When Ge5As4 (C2/m) is calculated with DFT (r2SCAN), the ΔEf is -0.03 eV per atom.
When Ba2(BO3)(NO3) (P21/m) is calculated with DFT (r2SCAN), the atomic volume is 16.5 Å^3/atom.
We ran DFT-PBE on AgRuF8 (P-1, no. 2) and found that its ΔEf is -1.40 eV per atom.
When Cs2MnBr4 (Pnma, no. 62) is calculated with r2SCAN+U+rVV10, the net magnetization is 0.00 Bohr magnetons per atom.
We ran DFT (r2SCAN) on CsTlCl4 (I41/a, no. 88) and found that its ΔEf is -1.40 eV per atom.
When Ca2MnTe3 (P-3m1, no. 164) is calculated with DFT (r2SCAN), the ΔEf is -1.42 eV per atom.
When Ba2NiUO6 (Fm-3m) is calculated with hybrid DFT (HSE06), the theoretical electronic band gap is 3.36 eV.
Measurements on Fe2O3 (γ, spinel with vacant octahedral sites, Fd-3m) find a saturation moment per atom of 0.495 μB (per Fe8/3O4 formula unit). When Fe2O3 (P-3m1, no. 164) is calculated with r2SCAN+U, the net magnetization is 0.75 Bohr magnetons per atom.
When VBrOF6 (P-1) is calculated with r2SCAN+D4, the atomic volume is 15.6 Å^3/atom.
When LiOH (P4/nmm, no. 129) (compare: structure) is calculated with PBEsol against the same structure, the PBEsol energy relative to the lower-energy structure in its trial report is 7 meV atom⁻¹.
When AuCu3-type PrSn3 is calculated with DFT-PBE (remark: 4f levels left out), the theoretical electronic band gap is 0.00 eV.
When Hg3CdSe4 (I-42m, no. 121) is calculated with hybrid DFT (HSE06), the theoretical min. direct gap is 0.23 eV.